formula & symmetry & system & method & result \\
\hline
PbSiCSn & P3m1, no. 156 & in the GeSiCSn lattice & PBE & near-Fermi-level density of states (DOS, window half-width ≈ 0.2 eV) 0.301 states/eV per atom \\
B2 CoGa & - & - & r²SCAN & near-Fermi-level density of states (DOS, window half-width ≈ 0.2 eV) 0.529 states/eV per atom; Fermi-surface average of vF 2.794 10⁵ m/s \\